DFT results

compound; symmetry; system; functional; theoretical electronic band gap [eV]; experiment
Au2 Ba1 O2; I41/amd, no. 141; -; DFT-HSE06; 2.69; -
Al2 Ga4 P1 Sb5; R3, no. 146; (10-10)-plane biaxial strain: -1.5%; r2SCANh; 0.73; -
Ag1 Cu3 Nb4 O12; P1, no. 1; 7.5 GPa; DFT-HSE06; 1.96; -
Sn1 Te1; Pnma, no. 62; +1% strain along [010], no Poisson relaxation; BEEF-vdW; 0.59; unstrained Sn1 Te1 (NaCl type, Fm-3m): band gap 0.18 eV (300 K)
Ce1 Ir1 Sn3; I4mm, no. 107; with the lattice vectors of CeIrGe3; HISS; 0.00; -
Be2Si2PAs3; C2; -; DFT-HSE06; 1.60; -
Ca1 P1 Te1 Y1; R3m, no. 160; -; HSE06+SOC; 0.70; -
LiSc2BiO6; R3; -; DFT-HSE06; 3.93; -
MnNiSeS; Pmm2; +2% uniaxial strain along [010]; DFT-HSE06; 0.00; -
Ba1 Hf1 O6 Ti2; P4/mmm, no. 123; -; DFT-HSE06; 0.00; -
Au6 Mg1 Pd1; I4/mmm, no. 139; (001)-plane biaxial strain: -0.8%; DFT (LDA); 0.00; -
As2 O6 Te1; Aea2, no. 41; -; DFT-HSE06; 1.95; -